DFT results

- orthorhombic BaSr2S3 (space group Immm): vdW-DF-cx (remark: doubtful: it includes the strain energy of another functional's geometry) formation energy from the elements -2.10 eV per atom
- tetragonal Ca2ZnGa3Al4 (space group P-4m2): PET-OMAD-S (machine-learned potential) formation energy from the elements -0.32 eV per atom